- InGaZnO4 (amorphous, low density, 4.75 g/cm³), Zn atom (neighbours O at 1.81, 1.86 and 2.03 Å; nearest metal In at 3.13 Å; 2.93 Å from the defect) at an O vacancy (charge +2; the missing O was bonded to 2 In, 1 Ga and 1 Zn; nearest metals Ga at 2.1 Å, In at 2.2 Å, In at 2.7 Å, Zn at 2.9 Å and Ga at 3.1 Å): HSE06 ΔSCF on r²SCAN geometries (remark: not checked against measurements; a learned potential made the glass; includes a lasting rearrangement of the glass; without the cell's charged background, about 0.2 eV higher per unit of positive charge) core-level Zn 2p binding-energy shift (relative to its element's mean in the defect-free film) 0.87 eV
- a-InZnO (In:Zn = 1:1), Zn atom (neighbours O at 1.96, 1.98 and 2.15 Å; H at 1.61 Å; nearest metal Zn at 2.89 Å; 1.61 Å from the defect) at an O vacancy holding two H (charge 0; as two H on metals; the missing O was bonded to 2 In and 1 Zn; nearest metals Zn at 1.9 Å, In at 2.0 Å, In at 2.1 Å, In at 3.1 Å and In at 3.4 Å): LAK ΔSCF on r²SCAN geometries (remark: not checked against measurements; a learned potential made the glass; includes a lasting rearrangement of the glass) core-level Zn 2p binding-energy shift (relative to its element's mean in the defect-free film) 0.34 eV
- rutile TiO2 (P42/mnm), Zn on Ti's site, charge 0, atom: Zn with 5 O at 1.97 to 2.04 Å, part of the defect: PBEsol ΔSCF on r²SCAN geometries (remark: such values missed their lab check, which had only other elements) core-level Zn 2p binding-energy shift (relative to Zn on Ti's site at charge -2) 0.33 eV
- tetragonal rutile SnO2, Zn atom occupying a Sn lattice site neighboring a Nb atom occupying a Sn lattice site, charge -1, atom: Zn with 6 O at 2.04 to 2.32 Å, part of the defect: PBEsol ΔSCF on r²SCAN geometries (remark: such values missed their lab check, which had only other elements) core-level Zn 2p binding-energy shift (relative to Zn on Sn's site at charge -2) 0.90 eV
- wurtzite ZnO, interstitial H neighboring a S atom occupying an O lattice site, charge +1, atom: Zn with 3 O at 1.88 to 2.39 Å, 1 S at 2.22 Å and 2 Zn at 2.71 to 2.72 Å, 2.2 Å from the defect: PBEsol ΔSCF on r²SCAN geometries (remark: such values missed their lab check, which had only other elements) core-level Zn 2p binding-energy shift (relative to the perfect crystal) 1.28 eV
- amorphous In-Ga-Zn-O (In:Ga:Zn = 2:1:2), Zn atom (neighbours O at 1.93, 1.98, 2.01 and 2.04 Å; nearest metal Zn at 3.02 Å; 3.02 Å from the defect) at interstitial H (charge +1; as a hydroxyl; nearest metals Ga at 2.4 Å, In at 2.4 Å, In at 2.7 Å, Zn at 2.8 Å and Zn at 3.0 Å): r²SCAN ΔSCF (remark: not checked against measurements; a learned potential made the glass; without the cell's charged background, about 0.2 eV higher per unit of positive charge) core-level Zn 2p binding-energy shift (relative to its element's mean in the defect-free film) -0.06 eV
- amorphous Al2O3 on an amorphous InGaZn4O7 substrate, Zn atom (bonded to 4 O at 1.88 to 2.13 Å; 0.3 Å into the amorphous InGaZn4O7 from the interface) in a stack: HSE06 ΔSCF (remark: atoms' shifts narrowly missed their lab check; one small model of the interface) core-level Zn 2p binding-energy shift (relative to the mean line inside the amorphous InGaZn4O7) 0.11 eV
- a-GaZnO (Ga:Zn = 1:5), metal with a share of the trapped electrons at an O vacancy (charge 0): r²SCAN ΔSCF (remark: not checked against measurements; a learned potential made the glass) core-level Zn 2p binding-energy shift (relative to its element's mean in the defect-free film, highest of 10 sites where that is Zn) 0.68 eV, scatter (1σ) of the core-level Zn 2p binding-energy shift (over 10 sites where that is Zn) 0.37 eV, core-level Zn 2p binding-energy shift (relative to its element's mean in the defect-free film, mean over the 3 sites where it's bonded to 2 O) 0.66 eV, core-level Zn 2p binding-energy shift (relative to its element's mean in the defect-free film, mean over the 7 sites where it's bonded to 3 O) 0.15 eV
- a-InZnO (In:Zn = 1:3), metal with a share of the trapped electrons at interstitial H (charge -1; with two electrons trapped on metals): r²SCAN ΔSCF (remark: not checked against measurements; a learned potential made the glass; without the cell's charged background, about 0.2 eV higher per unit of positive charge; most sites may ionize in a larger cell; some sites include a lasting rearrangement of the glass; most sites are probably less stable than at charge +1) core-level Zn 2p binding-energy shift (relative to its element's mean in the defect-free film, lowest of 9 sites where that is Zn) -0.64 eV, core-level Zn 2p binding-energy shift (relative to its element's mean in the defect-free film, highest of 9 sites where that is Zn) 0.12 eV
- amorphous In-Ga-Zn-O (In:Ga:Zn = 1:2:1), Zn atom (neighbours O at 1.91, 1.94 and 2.18 Å; H at 1.61 Å; nearest metal Ga at 3.14 Å; 1.61 Å from the defect) at interstitial H (charge -1; as H on metal; nearest metals Zn at 1.6 Å, In at 1.9 Å, Ga at 2.8 Å, In at 2.9 Å and In at 2.9 Å): LAK ΔSCF on r²SCAN geometries (remark: not checked against measurements; a learned potential made the glass; usually not the lowest form at this charge; without the cell's charged background, about 0.2 eV higher per unit of positive charge) core-level Zn 2p binding-energy shift (relative to its element's mean in the defect-free film) -0.10 eV
- amorphous In-Ga-Zn-O (In:Ga:Zn = 2:1:3), Zn atom (neighbours O at 1.96, 1.99 and 2.08 Å; H at 1.61 Å; nearest metal Zn at 2.89 Å; 1.61 Å from the defect) at an O vacancy holding one H (charge -1; as H on metal; the missing O was bonded to 1 In and 2 Zn; nearest metals Zn at 1.9 Å, Zn at 2.2 Å, In at 2.4 Å, In at 2.8 Å and Zn at 3.1 Å): LAK ΔSCF on r²SCAN geometries (remark: not checked against measurements; a learned potential made the glass; it may ionize in a larger cell; metals trap two of the electrons, and in HSE06 such forms are almost never as stable as charge +1; without the cell's charged background, about 0.2 eV higher per unit of positive charge) core-level Zn 2p binding-energy shift (relative to its element's mean in the defect-free film) 0.31 eV
- a-InZnO (In:Zn = 1:2), Zn atom (neighbours O at 1.93, 1.97 and 1.99 Å; H at 1.60 Å; nearest metal In at 2.82 Å; 1.6 Å from the defect) at interstitial H (charge -1; as H on metal; nearest metals Zn at 1.6 Å, In at 2.0 Å, Zn at 2.3 Å, Zn at 2.8 Å and In at 3.3 Å): r²SCAN ΔSCF (remark: not checked against measurements; a learned potential made the glass; usually not the lowest form at this charge; without the cell's charged background, about 0.2 eV higher per unit of positive charge) core-level Zn 2p binding-energy shift (relative to its element's mean in the defect-free film) 0.02 eV
- amorphous In-Ga-Zn-O (In:Ga:Zn = 5:1:6), Zn atom (neighbours O at 1.91, 1.94 and 2.01 Å; H at 1.68 Å; nearest metal Zn at 2.91 Å; 1.68 Å from the defect) at interstitial H (charge -1; as H on metal; nearest metals Zn at 1.7 Å, In at 2.0 Å, In at 2.8 Å, In at 3.0 Å and Zn at 3.1 Å): LAK ΔSCF on r²SCAN geometries (remark: not checked against measurements; a learned potential made the glass; usually not the lowest form at this charge; without the cell's charged background, about 0.2 eV higher per unit of positive charge) core-level Zn 2p binding-energy shift (relative to its element's mean in the defect-free film) -0.10 eV
- amorphous In-Ga-Zn oxide (In:Ga:Zn = 1:1:4), Zn atom (with a share of the trapped electrons; neighbours O at 1.95, 2.00 and 2.06 Å; nearest metal In at 2.68 Å; 2.48 Å from the defect) at interstitial H (charge -1; as a hydroxyl; nearest metals Ga at 2.4 Å, Zn at 2.5 Å, Zn at 2.6 Å, Ga at 2.8 Å and Ga at 3.0 Å): r²SCAN ΔSCF (remark: not checked against measurements; a learned potential made the glass; it may ionize in a larger cell; metals trap two of the electrons, and in HSE06 such forms are almost never as stable as charge +1; without the cell's charged background, about 0.2 eV higher per unit of positive charge) core-level Zn 2p binding-energy shift (relative to its element's mean in the defect-free film) 0.27 eV
- amorphous In-Ga-Zn-O (In:Ga:Zn = 2:1:1), Zn atom (neighbours O at 1.91, 2.02, 2.02 and 2.08 Å; nearest metal In at 3.10 Å; 2.41 Å from the defect) at interstitial H (charge +1; as a hydroxyl; nearest metals Zn at 2.4 Å, In at 2.6 Å, Zn at 2.6 Å, Ga at 2.7 Å and In at 2.8 Å): HSE06 ΔSCF on r²SCAN geometries (remark: not checked against measurements; a learned potential made the glass; includes a lasting rearrangement of the glass; without the cell's charged background, about 0.2 eV higher per unit of positive charge) core-level Zn 2p binding-energy shift (relative to its element's mean in the defect-free film) 0.39 eV
- a-GaZnO (Ga:Zn = 1:2), Zn atom (with a share of the trapped electrons; neighbours O at 1.95, 1.99 and 2.17 Å; nearest metal Zn at 2.49 Å; 1.84 Å from the defect) at an O vacancy (charge 0; the missing O was bonded to 4 Zn; nearest metals Zn at 1.5 Å, Zn at 1.5 Å, Zn at 1.8 Å, Ga at 2.9 Å and Zn at 3.0 Å): r²SCAN ΔSCF (remark: not checked against measurements; a learned potential made the glass) core-level Zn 2p binding-energy shift (relative to its element's mean in the defect-free film) -0.34 eV